First-principles data

orthorhombic K2NiAs2 [Cmcm], (100) slab, ISPIN = 1 by r2SCAN+rVV10 -> surface energy 0.47 J/m2
tetragonal CoGa2 [P4/mmm], (111) slab by r2SCAN meta-GGA -> surface energy 1.30 J/m2
orthorhombic NFO [Ima2], (103) slab by r2SCAN+U (remark: may be polar) -> surface energy 1.45 J/m2
rhombohedral Ti6Mo2Ge [R-3], (10-10) slab by r2SCAN meta-GGA -> surface energy 1.95 J/m2
tetragonal Mn4OsIr2Ga [P4/mmm], (111) slab by r2SCAN meta-GGA -> surface energy 2.20 J/m2
orthorhombic YThCrCoSi4 [Pmmn], (103) slab by r2SCAN meta-GGA -> surface energy 1.54 J/m2
Ga2Se2S [Cc], (010) surface by r2SCAN+rVV10 -> surface energy 0.53 J/m2
D019 Fe3Ge, (0001) slab by r2SCAN meta-GGA -> surface energy 1.64 J/m2
hexagonal SrSc12S19 [P6_3/mmc], (11-22) slab by r2SCAN meta-GGA -> surface energy 0.74 J/m2
double perovskite Sr2NiIrO6 [P2_1/c], (10-1) slab by r2SCAN+U -> surface energy 1.18 J/m2
cubic Mn4Zn3Ga [Im-3m], (110) slab by r2SCAN meta-GGA -> surface energy 1.38 J/m2
ZnInSnSb3 [P3m1], (10-10) surface by r2SCAN meta-GGA -> surface energy 0.46 J/m2
hexagonal Ti2CuZn3 [P6_3/mmc], (0001) slab by r2SCAN meta-GGA -> surface energy 1.94 J/m2
hexagonal La2Be2GeAs [P6_3mc], (10-12) slab by r2SCAN meta-GGA -> surface energy 1.21 J/m2
NaSbO3 [Fd-3m], (111) surface by r2SCAN meta-GGA -> surface energy 1.32 J/m2
trigonal Cs2PtHg [P-3m1], (10-10) slab by r2SCAN meta-GGA -> surface energy 0.18 J/m2